DFT results

r2SCAN meta-GGA run on tetragonal NbAuAl2 in P4/mmm, No. 123, (101)-oriented surface finished: work function = 4.36 eV